At the G0W0@r2SCAN (with r2SCAN's spin-orbit coupling added) level, YAg3Te3 [R3m] shows a minimum vertical band gap from one-shot GW with spin-orbit coupling of 0.83 eV and a calculated offset of the smallest direct gap above the band gap in G0W0 with SOC of 0.05 eV.

At the G0W0@r2SCAN (with r2SCAN's spin-orbit coupling added) level, hexagonal BiMgCdAlTe2 [P63mc, #186] shows a minimum vertical band gap from one-shot GW with spin-orbit coupling of 0.73 eV and a calculated offset of the smallest direct gap above the band gap in G0W0 with SOC of 0.00 eV.

According to G0W0@r2SCAN, BSO4F [P3] has a minimum vertical band gap from one-shot GW with spin-orbit coupling of 11.56 eV and a calculated offset of the smallest direct gap above the band gap in G0W0 with SOC of 0.23 eV.

According to G0W0@r2SCAN (with r2SCAN's spin-orbit coupling added), MgBe3Te4 [Pm] has a minimum vertical band gap from one-shot GW with spin-orbit coupling of 3.38 eV and a calculated offset of the smallest direct gap above the band gap in G0W0 with SOC of 0.00 eV.